formula & space group & case & method & remark & result \\
\hline
appearance of F⁺ from gaseous GaFI under electron impact (co-products: GaI + 2 e⁻) & - & - & r2SCAN-D4//ωB97X-D3(BJ) & not checked against measurements & thermochemical reaction threshold ΔE(0 K) 20.99 eV \\
Al3Sc (scandium trialuminide) & Pm-3m & Nb substituting for Sc at the (111) superlattice intrinsic stacking fault (SISF), 1/3[-1-12] translation across the fault plane & RPBE on r2SCAN geometries & not checked against measurements; the reference site may not be converged & ΔE_seg (site adjacent to the fault plane, nearest position, negative = segregation favored) 0.021 eV; minimum segregation energy among sites near the fault, negative if attractive -0.046 eV \\
the reaction Al(C2H5)2* → Al(C2H5)* + C2H5* on Al/Ni-terminated NiAl(110) & - & - & r2SCAN+rVV10//rev-vdW-DF2 & the same calculation in rev-vdW-DF2 missed its lab check; the saddle has no imaginary mode on a rigid slab & activation energy from the adsorbed reactant 0.35 eV \\
amorphous Al2O3 sandwiched between W(110) electrodes with 6.2 additional O atoms/nm² & - & Al atom (bonded to 3 O at 1.79 to 1.93 Å and 2 W at 2.62 to 2.73 Å; 2.1 Å into the amorphous Al2O3 from the electrode's outer plane) in a stack & LAK ΔSCF on r2SCAN geometries & atoms' shifts narrowly missed their lab check; one small model of the interface; the stack has a lower, rebuilt form; the shift's zero is unsure by a few tenths of an eV; the frozen core made Al's shifts 12% off in test molecules & EB − ⟨EB⟩ for Al 2p (average taken in amorphous Al2O3, 3–5.5 Å from the metal) -1.69 eV \\
charge-compensated Al-doped tetragonal ZrO2 (P42/nmc) with Al on 6.25% of cation sites and vacancies on 1.56% of O sites & - & on a (111) polar-phase template at +3% epitaxial strain, in its own energetically favored orientation, one Zr30Al2O63 quasirandom configuration & PBEsol & not checked against measurements; the tetragonal cell is distorted, and is tetragonal only on average & average high-frequency dielectric constant ε∞ 5.33 \\
amorphous Si3N4 with 4.3 NH2 and 4.3 NH per nm² & - & PH3 adsorbed, 1.16 nm² cell, gas at 10 Pa & transition-state theory on r2SCAN+rVV10 & not checked against measurements; one patch of a glass that a learned potential made; the slab has a lower form & log10(θ) at adsorption-desorption equilibrium for the intact molecule, 250 °C, reactions ignored -8.2 \\
gas-phase reaction PbH2 → Pb + H2 & - & - & transition-state theory on ωB97M(2)//PBE0-D3(BJ) & not checked against measurements; the products need a change of spin & log10 of the high-pressure-limit rate constant in s⁻¹ at 200 °C 2.5; log10 of the high-pressure-limit rate constant in s⁻¹ at 300 °C 4.4; log10 of the high-pressure-limit rate constant in s⁻¹ at 400 °C 5.7 \\
4H-carborundum & P6_3mc & C–B defect pair (C_i–B_C), 4H polytype, charge 0, spin 1/2, on the quasi-cubic site of C, about Cs symmetry, nucleus: Si with 4 C at 1.91 to 1.94 Å, 2.49 Å from the atom with the most spin & r2SCAN on HSE06 geometries & this charge is never the stable one; the isotropic part lacks core polarization & isotropic hyperfine constant a(²⁹Si) 6.81 MHz; axial spin-dipolar term b of the ²⁹Si A-tensor (A∥ = a_iso + 2b) -3.03 MHz \\
a-SiO2 surface, OH coverage 4.1 nm⁻² & - & reaction O-H* + O-SiH3* → (O)2SiH2* + H2 (later ligand exchange; following O-H* + SiH3(NiPr2) → O-SiH3* + HNiPr2; the grafted Si is bonded to one O of the surface), surface supercell of 1.45 nm² & ωB97M-V//r2SCAN+rVV10 & not checked against measurements; one patch of a glass that a learned potential made & energy of reaction to the separated products -0.71 eV; ΔE(ads. products), pre-desorption reaction energy -0.78 eV; E_des (product) 0.07 eV \\
gas-phase reaction [La(NHMe)3]2 → 2 La(NHMe)3 & - & - & CCSD(T)//PBE0-D3(BJ) & not checked against measurements & dissociation enthalpy (T = 298 K) 208.8 kJ mol⁻¹ \\
reaction Pt(CH3C(O)CHC(CH2)O)* → Pt* + CH3C(O)CHC(CH2)O* on Si-terminated PtSi(011) (axes b < a < c) & - & - & harmonic transition-state theory on rev-vdW-DF2 & this method missed its lab check on barriers & lg(k_fwd/s⁻¹) at 200 °C 9.8; lg(k_fwd/s⁻¹) at 300 °C 10.3; lg(k_fwd/s⁻¹) at 400 °C 10.6; base-10 logarithm of the per-site reverse rate constant in s⁻¹ at 300 °C and unit coverages 9.3 \\
bare Ru(0001) versus amorphous Si3N4 with 4.3 NH2 and 4.3 NH per nm² & - & initial uptake of bis(ethylcyclopentadienyl)ruthenium after the inhibitor butanal (100 Pa; a full layer wherever it stays), precursor at 10 Pa & transition-state theory on rev-vdW-DF2//r2SCAN+rVV10 (no better than guessing on published processes) & this method missed its lab check on sticking probabilities; first steps on ideal surfaces, not a film's selectivity; one patch of a glass that a learned potential made; the slab has a lower form; this approach missed its lab check on selectivity; uptake on Ru(0001) is rough; uptake on Si3N4 is rough & log10 of the uptake rate ratio of Ru(0001) to Si3N4 at 150 °C 10.1; log10 of the uptake rate ratio of Ru(0001) to Si3N4 at 250 °C 8.1; log10 of the uptake rate ratio of Ru(0001) to Si3N4 at 350 °C 6.8 \\
gaseous PH2Br & - & - & PBE0-D3(BJ) & - & P-H bond length (central atom to ligand) 1.420 Å; P-Br bond length (central atom to ligand) 2.231 Å; IAO atomic charge at the P centre 0.19 e; atoms-in-molecules (AIM) charge of the central P atom 1.39 e \\
gas-phase reaction CHF2⁻ → CF2 + H⁻ & - & - & ωB97M-V//ωB97X-D3(BJ) & not checked against measurements & dissociation energy (T = 0 K) 2.61 eV \\
a-InGaZnO4 with OH coverage of 6.9 nm⁻² & - & surface O atom (bonded to Ga, and to W of the adsorbate; 0.6 Å below the adsorbate-free surface's top heavy atom) beside the adsorbed product of the step O-WF5* + H2O → O-WF4(OH)* + HF (earlier: WF6 binds at O-H and loses F as HF), surface coverage 0.86 nm⁻² & HSE06 ΔSCF on r2SCAN+rVV10 geometries & its lab check passed, but had no case like this; one small patch, and a learned potential made the glass; the surface is metastable, as it has a lower form; the product may have lower forms & O 1s binding energy (referenced to the vacuum level of the adsorbate-free surface, calibrated to one measured line) 536.63 eV; O 1s BE shift from the substrate signal 2.10 eV \\
Pd3Si-terminated Fe2P-type Pd2Si(0001) / 2.8 O atoms per nm² / Pd3Si2-terminated Fe2P-type Pd2Si(0001) junction & - & sequence from the lowest layer up, close-packed rows parallel, top and bottom leads aligned & r²SCAN & an idealized interface; a lower structure may exist & net Bader charge of the O normalized to interface area -4.3 e/nm² \\
CpH adsorbed on Al-terminated Al3Ti(110) & - & - & optB88-vdW//rev-vdW-DF2 & the same calculation in rev-vdW-DF2 missed its lab check & surface binding energy of the adsorbate, Eb (negative if bound) -0.87 eV; formation energy (reference species: CH4(g), H2(g)) 5.11 eV \\
AlMe2Cl adsorbed on chlorinated rutile TiO2(110), with 2.6 terminal Cl and 2.6 bridging Cl per nm² & - & coverage 0.87 per nm², intact & RPA@PBEsol//r2SCAN+rVV10 & not checked against measurements; depends on the slab's thickness; counts from the monomer, though the vapour can be largely dimers; at best metastable, as a reacted form is lower in r2SCAN+rVV10 & adsorption energy, negative when adsorption is favourable -1.39 eV \\
Mo3Si (trimolybdenum silicide) & Pm-3n & suspended (100)-oriented film, 0.43 nm in thickness,, 3 atomic planes, Mo/Si termination top and bottom & RPBE on rescaled r2SCAN geometries & not checked against measurements & excess energy with respect to bulk at 0 K with diamond-cubic silicon as the reference for surplus atoms 1.008 eV atom⁻¹; nominal-area surface energy γ (0 K, excess atoms at the chemical potential of bulk Si in the diamond structure) 2.33 J/m2 \\
clean C54 TiSi2(001) surface & - & surface Ti atom (bonded to 8 Si, and to F of the adsorbate; 2.1 Å below the adsorbate-free surface's top heavy atom) beside intact adsorbed MoF6, surface coverage 0.64 nm⁻² & PBEsol ΔSCF on r2SCAN+rVV10 geometries & its lab check passed, but had no case like this; the thin slab distorts; the surface is metastable, as it has a lower form; partly dissociated, with a bond stretched by over 18%; at best metastable, as a reacted form is lower; a bond of the surface opens & Ti 2p3/2 BE shift from the substrate signal 0.57 eV \\
diamond-cubic Ge & Fd-3m & interstitial Al, in the lowest form on its migration path & PBEsol & the same calculation in r2SCAN missed its lab check & elastic dipole P at charge +1, Fermi level at the valence band maximum, with Pij = P δij (positive for expansion of the host) 9.6 eV \\
anti-NiAs-type niobium(III) nitride & - & - & r2SCAN+rVV10//rev-vdW-DF2 & not checked against measurements & ΔHf(298 K) from Nb(s) and N2(g, 1 bar), harmonic approximation -1.389 eV atom⁻¹ \\
aqueous conversion of [Co(C2H8N2)(OH)(H2O)2]⁺ (trigonal bipyramidal, quartet, ligand bound by 2 amine N) to [Co(C2H8N2)(OH)(H2O)]⁺ (tetrahedral, quartet, ligand bound by 2 amine N) & - & balanced by liquid water; ligand, in any protonation state: ethylenediamine & LC-ωPBE-D3(BJ)/SMD//B3LYP-D4 with no outer waters & not checked against measurements & change in standard Gibbs free energy at 25 °C -3.7 kJ mol⁻¹ \\
MoC (molybdenum monocarbide) & P-6m2 & - & optB86b-vdW on r2SCAN geometries & - & E_f (against diamond) -0.23 eV atom⁻¹ \\
aqueous [HfF5(H2O)2]⁻ & - & pentagonal bipyramidal, singlet & ωB97M-V/SMD//B3LYP-D4 with no outer waters & - & lowest Hf–F Wiberg bond index 0.54; WBI_max(Hf–F) 0.61; Hf–OH2 Wiberg bond index 0.30 \\
amorphous In-Ga-Zn oxide (In:Ga:Zn = 1:2:1) & - & Ga atom (with a share of the trapped electrons; neighbours O at 1.88, 1.91, 1.98 and 2.15 Å; nearest metal In at 2.79 Å; 3.64 Å from the defect) at interstitial H (charge -1; as a hydroxyl; nearest metals Zn at 2.5 Å, Zn at 2.5 Å, Zn at 2.5 Å, Ga at 3.2 Å and Ga at 3.2 Å) & r²SCAN & a learned potential made the glass; metals trap two of the electrons, and in HSE06 such forms are almost never as stable as charge +1; includes a lasting rearrangement of the glass & defect-induced increase in the s-electron population of the atom's sphere 0.06 \\
single gas-phase pair of neutral Cd atoms & - & lowest-lying state found, central collision (b = 0), energy in the centre-of-mass frame & scalar-relativistic ωB97M-V & not checked against measurements & distance of closest approach r0 at E = 1000 eV 0.714 Å; distance of closest approach r0 at E = 3000 eV 0.516 Å \\
isolated K⁰–Ge⁰ atom pair & - & lowest electronic state found, relative to the separated-atom limit & scalar-relativistic ωB97M-V & not checked against measurements & interatomic potential energy U(r) at r = 1.8 Å 5.145 eV; interatomic potential energy U(r) at r = 2 Å 2.451 eV; interatomic potential energy U(r) at r = 2.2 Å 0.850 eV; interatomic potential energy U(r) at r = 2.4 Å -0.355 eV; interatomic potential energy U(r) at r = 2.6 Å -1.006 eV \\
clean Ru(0001) surface & - & band of the up-and-down vibration of H bonded to three Ru (mixed with the in-plane vibration of H bonded to three Ru; one mode per cell) at the reacting site before the step Me* + H* → CH4 (earlier: CH4 dissociates at a bond to H), simulation cell of 1.0 nm² & rev-vdW-DF2 & such values missed their lab check in r2SCAN+rVV10 & harmonic frequency ω 1144 1/cm \\
amorphous 5:1:6 indium-gallium-zinc oxide & - & In atom (bonded to 5 O; 2.86 Å from the defect) at interstitial H (charge -1; as a hydroxyl; nearest metals Zn at 2.4 Å, In at 2.6 Å, In at 2.8 Å, In at 2.9 Å and In at 3.1 Å) & LAK on r2SCAN geometries & such values missed their lab check, which had only other elements; a learned potential made the glass; metals trap two of the electrons, and in HSE06 such forms are almost never as stable as charge +1; includes a lasting rearrangement of the glass & ¹¹⁵In NMR quadrupolar coupling parameter C_Q 253 MHz \\
SrTiO3-based perovskite alloy with 1 La on the Sr sublattice and 1 Al on the Ti sublattice per 4 formula units & - & lowest arrangement found, (001) film clamped to the lattice of SrRuO3, space group P1, pseudocubic axes a ≤ b, single domain at 0 K and fixed strain & PBEsol & the same calculation in r2SCAN+rVV10 missed its lab check; for one orientation of the dopants; the cell is polar, so this may be a frozen ferroelectric's response; r2SCAN+rVV10 missed a lab check of how strain shifts anatase's soft mode; omits the quantum motion that keeps real SrTiO3 non-polar & change in out-of-plane polarization from 0 to 1 MV/cm, for the softer sign of the field 5.58 μC/cm²; out-of-plane energy storage density at 1 MV/cm (softer polarity) 2.78 J/cm³ \\
c-elemental silicon & - & O–C defect pair (O_i–C_i), charge +1, Cs symmetry, local vibrational mode: the highest of 4 & r²SCAN & - & harmonic isotopic shift Δν relative to ¹²C on ¹³C labeling of the defect's C atom -35.3 1/cm; harmonic ¹⁶O → ¹⁸O isotope shift for the defect O atom -1.5 1/cm; ²⁸Si→³⁰Si isotope shift of the harmonic frequency for one Si atom 1.80 Å from the defect's C -2.6 1/cm \\